DFT results

Calculations on NiAs-type IrSb with GGA-PBEsol yield a bulk elastic modulus of 181 GPa.
With r²SCAN+U, we obtain for monoclinic Ca2V3O8 (space group C2/m) a MFP above which phonons contribute half of κL at room temperature from the Boltzmann transport equation with r²SCAN+U of 31.5 nm and a relative weight of four-phonon processes in the scattering of heat-conducting phonons at room temperature (r2SCAN+U Boltzmann transport) of 4.9 %.
With Boltzmann transport at a constant relaxation time (r²SCAN's bands fitted to HSE06's, with spin-orbit coupling), we obtain for Ba4ZrO6 (space group R-3c) (temperature: 900, bands: hse06, doping: 19) a Seebeck coefficient at 900 K and an electron concentration of 10¹⁹ cm⁻³ in the constant relaxation time approximation of -613 μV K⁻¹, a conductivity mass of electrons (n = 10¹⁹ cm⁻³, T = 900 K) of 5.95 mₑ, a Fermi surface complexity factor at an electron concentration of 10¹⁹ cm⁻³ and 900 K of 0.5, a maximum n-type power factor at 900 K (τ = 10 fs) of 20.9 μW/(cm K²), a (S²σ)_max for electron doping along the highest-PF axis (CRTA, τ = 10 fs, T = 900 K) of 22.0 μW/(cm K²) and an n-type power factor anisotropy at 900 K (best-axis peak over worst-axis value at the same doping) of 1.1.
With GGA-PBEsol, we obtain for SrZn2O3 (space group Cmc21) a formation energy of -1.91 eV/atom.
With r²SCAN+rVV10, we obtain for monoclinic KAgZrTe3 (space group P2_1/m) a rigidity modulus of 16 GPa and an E-modulus of 40 GPa.
Calculations on tetragonal Pd5InAl2 (space group I4/mmm) with r²SCAN yield a mean atomic volume of 15.1 A^3/atom.
With r²SCAN, from the Fermi surface, we obtain for hexagonal LaRh3Zn2 (space group P6/mmm) a mean intraband plasma frequency of 4.27 eV.
Calculations on TlInS2-III (space group P63/mmc) with Boltzmann equation in r²SCAN+rVV10 yield a ratio of coherence conductivity κc to total lattice thermal conductivity κL at room temperature (BTE with the r2SCAN functional) of 9.00 %, a max/min LTC anisotropy at room temperature (DFT-r2SCAN + BTE) of 1.41, a lowest directional κL at room temperature (r2SCAN, phonon BTE) of 1.30 W/(m K), a mean fractional phonon linewidth at room temperature from r²SCAN Boltzmann transport calculations of 5.20 % and a κl,avg (300 K, phonon BTE, r2SCAN) of 1.65 W/(m K).
With r²SCAN, we obtain for hexagonal Zr2GeN (space group P6_3/mmc) a mean atomic volume of 15.9 A^3/atom.
Calculations on tetragonal AgGa5S8 (space group P-42m) with HSE yield an optical permittivity ε_opt of 5.26, a frequency of the lowest-lying optic mode at the zone centre of 49 cm-1 and a maximum zone-center phonon frequency with LO-TO splitting of 403 cm-1.
With HSEsol, we obtain for chalcopyrite magnesium germanium arsenide an optical permittivity ε_opt of 9.53, a frequency of the lowest-lying optic mode at the zone centre of 74 cm-1 and a maximum zone-center phonon frequency with LO-TO splitting of 329 cm-1.
Calculations on tetragonal BeZnSi2P4 (space group I-42m) with HSE yield a computed minimum direct band gap of 1.55 eV.
With r²SCAN, we obtain for the (331) surface plane of orthorhombic Hf6Zr3N (space group Cmc2_1) an E_surf of 1.97 J/m2.
With r²SCAN, Reuss's bound at 300 K, we obtain for rhombohedral BiSc3Te2 (space group R-3m) a bulk modulus (Reuss bound) at room temperature calculated with r²SCAN of 62.2 GPa.
With r²SCAN, we obtain for monoclinic NaCr2Te4 (space group P2/m) a mean atomic volume of 28.8 A^3/atom.
With r²SCAN, we obtain for TmTaOs2 (space group P4/mmm) a mean atomic volume of 17.3 A^3/atom.
Calculations on tetragonal ScRuSn (space group I4/mmm) with r²SCAN yield a formation energy of -0.66 eV/atom.
Calculations on monoclinic Sc2V3O8 (space group C2/m) with r²SCAN yield a density of 4.37 g cm⁻³, a formation energy ΔEcp relative to the most competing phases of 6 meV/atom and a crystal binding energy relative to isolated atoms of 6.55 eV/atom.
With r²SCAN, we obtain for MnRuP (space group Pnma) a computed bandgap energy of 0.00 eV.
With DD-r²SCANH, we obtain for monoclinic Ca2Ni3O8 (space group C2/m) a computed bandgap energy of 2.40 eV.
With r²SCAN+rVV10, we obtain for the (010) surface of Mg3HgO4 (space group Pmn21) an ionisation energy of 6.13 eV.
With Boltzmann equation in r²SCAN+rVV10, we obtain for MgZn4Te5 (space group P3m1) a r2SCAN+rVV10 anisotropy ratio (max/min) of the lattice thermal conductivity at room temperature of 1.65, a lattice thermal conductivity along the least conductive direction at room temperature (dispersion-corrected r2SCAN) of 7.53 W/(m K), an average frequency-normalised phonon broadening at room temperature from r2SCAN including dispersion interactions of 1.0 % and a κl,avg (300 K, phonon BTE, r2SCAN) of 10.79 W/(m K).
Calculations on orthorhombic Sc2SeS2 (space group Immm) with r²SCAN yield a formation energy of -2.11 eV/atom.
With r²SCAN, we obtain for orthorhombic Sm3GaO6 (space group Cmc2_1) (remark: without LO-TO splitting) a highest-frequency Γ mode without LO–TO splitting of 661 cm-1.